First-principles data

compound & space group & case & functional & remark & result & measured \\
\hline
Co$_3$RhSn$_3$Ge$_3$Te$_6$ & R-3, rhombohedral & temperature: 300, carriers: electrons, doping: 19 & AMSET, without screening, in r2SCAN with spin-orbit coupling & - & AMSET-calculated electron mobility μ$_e$ at room temperature 43 cm2/V·s; n-type Seebeck coefficient S (10¹⁹ cm⁻³, 300 K, AMSET) -464 μV/K; n-type PF_max at room temperature calculated with AMSET 42.7 μW/(cm K²) & - \\
ZnBe$_2$O$_3$ & I-4m2, tetragonal & - & r²SCAN & - & shear modulus μ 100 GPa; modulus of elasticity 256 GPa & - \\
MnPt$_3$O$_8$ & P2/m, monoclinic & - & HSE & - & calculated minimum direct energy gap 2.14 eV; calculated energy gap including spin-orbit interaction 2.15 eV; mass density 8.45 g/cm3; energy above the convex hull of competing phases 33 meV per atom & - \\
LiCa7Y2BiS4F16 & Cmcm & - & r2SCAN+rVV10 & - & mass density 4.01 g/cm3; energy above the convex hull of competing phases 19 meV per atom; E$_{coh}$ per atom 5.42 eV per atom & - \\
hexagonal yttrium disilicide & - & - & r²SCAN & - & formation energy from the elements -0.54 eV per atom & - \\
MnPtO$_4$ & Fdd2, orthorhombic & - & r2SCAN+U & - & net magnetization 0.00 μ_B/atom & - \\
AgMnSe$_2$ & I-42d, tetragonal & - & r²SCAN & - & shear modulus μ 7 GPa; modulus of elasticity 21 GPa & - \\
RbRaYWO6 & F-43m & temperature: 300 & derived from AMSET without the carriers' screening of phonons (r2SCAN's bands fitted to HSE06's, with spin-orbit coupling), and from the phonons' Boltzmann equation (r2SCAN) & - & n-type zT_max at 900 K with κ$_{lat}$ extrapolated from 300 K 0.39 & - \\
ErScZr2Ru4 & P4/mmm & - & r²SCAN & - & bulk modulus B 166 GPa & - \\
Cs$_2$Ag & P2$_1$/m, monoclinic & (10-4) facet & r²SCAN & - & work function Φ 2.00 eV & - \\
Sn4WO11 & P-1 & - & GGA-PBEsol & - & calculated minimum direct energy gap 1.81 eV; calculated energy gap including spin-orbit interaction 1.82 eV & - \\
InWO4 & C2/m & (310) surface & r2SCAN+U & - & surface energy σ 0.94 J m-2 & - \\
ZrPt$_3$ & P6$_3$/mmc, hexagonal & - & r2SCAN+rVV10 & - & calculated VBM–CBM gap 0.00 eV & - \\
LaZnSnAs & I4/mmm, tetragonal & - & r2SCAN+rVV10 & - & formation energy from the elements -0.76 eV per atom & - \\
La$_{16}$As$_2$O$_{16}$Te$_3$Se$_2$ & C2/m, monoclinic & - & r2SCAN+rVV10 & - & formation energy from the elements -3.21 eV per atom & - \\
Fe$_5$CoB$_2$ & I-4m2, tetragonal & - & r²SCAN & - & formation energy from the elements -0.21 eV per atom & - \\
TiNb$_4$W$_2$Zn & P4mm, tetragonal & - & r²SCAN & - & atomic volume 16.8 Å³/atom & - \\
Na5VS4 & P21/m & - & HSE & - & calculated minimum direct energy gap 2.85 eV; mass density 2.16 g/cm3; energy above the convex hull of competing phases 28 meV per atom & - \\
Ba$_2$Sr(BO$_3$)$_2$ & C2/c, monoclinic & - & r2SCAN0, of the electrons alone, at long wavelengths & - & birefringence δ 0.108; refraction index 1.685 & - \\
tungsten oxytetrafluoride & I4/m, tetragonal & (211) facet & r2SCAN+U+rVV10 & perhaps lowered by a distortion & surface energy σ 0.03 J m-2 & - \\
Ba$_3$Al$_6$Si$_2$O$_{16}$ & C2, monoclinic & - & GGA-PBEsol & - & atomic volume 14.9 Å³/atom & - \\
BiGaO$_3$ & Pm, monoclinic & - & r²SCAN & - & net magnetization 0.00 μ_B/atom & - \\
La2SnS5 & Pbam & (221) surface & r²SCAN & - & surface energy σ 0.58 J m-2 & - \\
cadmium telluride & - & - & HSE & - & calculated minimum direct energy gap 1.57 eV; calculated energy gap including spin-orbit interaction 1.27 eV & band gap = 1.45 eV (298 K) \\
magnesium orthosilicate & P-3m1, trigonal & - & r²SCAN & - & r²SCAN fraction of the positive part of CTE(300 K) compensated by modes with γ$_i$ < 0 0.00 %; direction-averaged CLTE at room temperature (full QHA with r2SCAN) 10.0 10⁻⁶/K & Mg2SiO4 (Pnma): linear thermal expansion coefficient = 10.9 10⁻⁶/K (300 to 1000 K) \\
ZnBe3Se4 & I-42m & - & HSE & - & formation energy from the elements -0.90 eV per atom & - \\
Ru$_4$RhPdAg$_6$Zn$_3$Ge$_2$Si & P4mm, tetragonal & - & phonons alone in PBEsol, at 300 K & - & electronic mean free path ℓ at room temperature 16.5 nm & - \\
orthorhombic perovskite calcium manganite & - & (010) facet & r²SCAN & may be polar & surface energy σ 1.43 J m-2 & - \\
Ba3WO6 & I41/a & temperature: 200 & r2SCAN+U & - & lattice thermal conductivity along the most conductive direction at 200 K (BTE, r2SCAN+U) 1.00 W/(m·K); average lattice thermal conductivity of the isotopically pure crystal at 200 K (BTE, r2SCAN+U) 0.96 W/(m·K); four-phonon scattering fraction for heat-carrying modes at 200 K from the Boltzmann transport equation with r2SCAN+U 10.9 %; thermal-conductivity-weighted median phonon mean free path Λ$_{50}$ at 200 K (Boltzmann transport, r2SCAN with Hubbard U) 18.4 nm; a-axis lattice thermal conductivity κ$_{lat}$ at 200 K (r2SCAN+U, phonon BTE) 1.00 W/(m·K); lattice contribution to the thermal conductivity along b at 200 K (Peierls–Boltzmann equation, r2SCAN with a Hubbard U correction) 1.00 W/(m·K) & - \\
BaAg6Al4Ge2O12 & C2/m & - & r²SCAN & - & formation energy from the elements -2.06 eV per atom & - \\
ZnSiN2 & I-42d & - & r²SCAN & - & shear modulus μ 128 GPa; modulus of elasticity 321 GPa & - \\
Dy$_2$MgTiO$_6$ & P2$_1$/c, monoclinic & - & r2SCAN+rVV10 & - & bulk modulus B 187 GPa & - \\